DFT results

NaSeTeY [I212121], -0.8% biaxial strain parallel to (001) | DFT (PBEsol) (remark: doubtful: it relaxed to a cell whose proportions differ from the given one's by over 8%) | volume 31 Å³ per atom
ZrMn2As2 (zirconium manganese arsenide) [I4/mmm] | DFT (r2SCAN) | volume 17 Å³ per atom
PdCuSb2 (palladium copper antimonide) [P-3m1] | DFT (PBEsol) | bulk modulus 105 GPa
Cs2SiAsP [Ima2] | PET-OMAD-S+D3(BJ) (machine-learned potential) | energy of formation -0.5 eV per atom